First-principles data

According to r2SCAN ΔSCF on r2SCAN+rVV10 geometries, a C atom (bonded to 3 H and C; 0.8 Å above the adsorbate-free surface's top heavy atom) of intact adsorbed acetylacetone (enol) on amorphous Al2O3 with 7.2 OH groups/nm² (coverage 0.90 × 10¹⁴ cm⁻²) (remark: one small patch, and a learned potential made the glass; the surface is metastable, as it has a lower form) has a core-level C 1s binding energy (from the vacuum level of the adsorbate-free surface, calibrated to one measured line) of 290.98 eV.
At the PBEsol ΔSCF on r2SCAN+rVV10 geometries level, a C atom (in a molecule with no bond to the surface; bonded to 3 H and Si; one of 3 alike) of intact adsorbed SiMe3(OEt) on amorphous SiO2 with 4.1 OH per nm² (coverage 0.69 per nm²) (remark: its lab check passed, but had no case like this; one small patch, and a learned potential made the glass; the surface is metastable, as it has a lower form) shows a core-level C 1s binding energy (from the vacuum level of the adsorbate-free surface, calibrated to one measured line) of 289.47 eV.
According to r2SCAN ΔSCF on r2SCAN+rVV10 geometries, a C atom (bonded to H, 2 C and Ru; one of 5 alike) of intact adsorbed (2,4-dimethylpentadienyl)(ethylcyclopentadienyl)ruthenium on hydroxylated m-HfO2(-111) slab with 2.3 singly coordinated and 2.3 bridge-bonded OH groups per nm² of surface (coverage 0.76 × 10¹⁴ cm⁻²) (remark: its lab check passed, but had no case like this) has a core-level C 1s binding energy (from the vacuum level of the adsorbate-free surface, calibrated to one measured line) of 289.87 eV.
At the RPBE ΔSCF on r2SCAN+rVV10 geometries level, a C atom (in CO; bonded to O, and to 3 Mo of the surface) of reacted tricarbonyl(2,3-dimethylbutadiene)ruthenium (split into C8H10O2Ru (on Mo) and CO (on Mo)) on pristine Mo(110) (coverage 0.89 × 10¹⁴ cm⁻²) (remark: its lab check passed, but had no case like this; other products may be lower) shows a core-level C 1s binding energy (from the Fermi level, calibrated to one measured line) of 284.82 eV.
According to r2SCAN ΔSCF on r2SCAN+rVV10 geometries, a C atom (in C9H15Pt; bonded to 3 H and Pt; C-Pt 2.04 Å; one of 2 alike) of the adsorbed product of the step Pt(MeCp)Me3 → C9H15Pt* + H* (Pt(MeCp)Me3 dissociates at a C-H bond of the ring's methyl) on bare Ir(111) (coverage 0.98 per nm²) (remark: its lab check passed, but had no case like this; the product may have lower forms; a charge-transfer final state, so the main line may lie higher) has a core-level C 1s binding energy (from the Fermi level, calibrated to one measured line) of 284.21 eV.
According to RPBE ΔSCF on r2SCAN+rVV10 geometries, a C atom (in C2H6Al; bonded to 3 H and Al, and to Ru of the surface) of the adsorbed product of the step AlMe3 → AlMe2* + Me* on pristine Ru(0001) (coverage 0.99 × 10¹⁴ cm⁻²) (remark: its lab check passed, but had no case like this; the product may have lower forms) has a core-level C 1s binding energy (from the Fermi level, calibrated to one measured line) of 283.63 eV.
At the PBEsol ΔSCF on r2SCAN+rVV10 geometries level, a C atom (bonded to 3 H and C; one of 6 alike) of gaseous tris(acetylacetonato)indium (In(acac)3) (isolated molecule) (remark: its lab check passed, but lacked some of these elements) shows a core-level C 1s binding energy (from the vacuum level, calibrated to one measured line) of 290.45 eV and a core-level C 1s binding-energy shift (relative to C bonded to 4 H in gaseous CH4) of -0.39 eV.
According to PBEsol ΔSCF on r2SCAN+rVV10 geometries, a C atom (in CH3S; bonded to 3 H and S) of reacted MeSH (split into CH3S (on Si) and H (on Si)) on bare Si(100) in the p(2×2) buckled-dimer reconstruction (coverage 0.85 × 10¹⁴ cm⁻²) (remark: its lab check passed, but had no case like this; other products may be lower) has a core-level C 1s binding energy (from the vacuum level of the adsorbate-free surface, calibrated to one measured line) of 289.98 eV.